Calculated properties

r2SCAN on HSE06 geometries predicts that a Se-vacancy complex in Si (charge +1, spin 1/2, about Cs symmetry, nucleus: Si with 4 Si at 2.35 to 2.36 Å, 3.83 Å from the atom with the most spin, mean of 2 alike) (remark: the isotropic part lacks core polarization) has an isotropic part of the ²⁹Si hyperfine tensor of -30.0 MHz and a ²⁹Si dipolar hyperfine coupling T (A∥ = a_iso + 2T) of -4.92 MHz.